In₂CaTe₄ (space group I422, No. 97) was studied in DFT-PBEsol, where its electron band mass equals 0.19 m₀.
Within DFT-HSE06, ZnMn₃C₂ (space group P6₃/mmc, No. 194) (ferromagnetic (112̄0) sheets with alternating magnetization) is found to have a density of states N(E) averaged over approximately E_F ± 0.4 eV of 0.230 states/eV per atom, a maximum site-projected spin moment of 3.345 μB and a ΔE vs. FM start of -43.56 meV per Mn atom.
Within DFT-PBEsol, AuCdTi₄ (space group Pmmn, No. 59) is found to have an a of 2.901 Å, a lattice constant b of 12.12 Å, a c of 5.801 Å, a crystal density of 8.156 g cm⁻³ and a mean NN distance of 2.823 Å.
Within DFT-r2SCAN, TaTl₂NaSe₄ (space group I4̄2m, No. 121) is found to have an electron band mass of 0.69 m₀.